{"compound": "hydrogenated amorphous silicon carbonitride (SiCN:H) with 39% H (modelled as Si36N22C28H54)", "system": "reaction Si-C + HBr → Si-Br + H-C of one molecule with one Si-C bond, mean over 3 typical bonds", "method": "rev-vdW-DF2 on r2SCAN+rVV10 geometries", "remark": "the same calculation in r2SCAN+rVV10 missed its lab check on reaction energies; the glass is a bond-switching model; many such bonds gave no path", "reaction energy ΔE referenced to the isolated molecule and the bare glass, negative if favorable [eV]": 0.47}
{"compound": "zinc-blende gallium(III) arsenide", "system": "Al(Ga) center, neutral, 1e20 defects/cm³, 300 K, relaxation-time approximation", "method": "HSE06 (partly with r2SCAN force constants) + T-matrix and Boltzmann transport", "remark": "the same calculation in r2SCAN missed its lab check", "phonon frequency at 50% cumulative lattice thermal conductivity [THz]": 1.7, "phonon mean free path Λ corresponding to a normalized cumulative thermal conductivity of 50% [nm]": 250}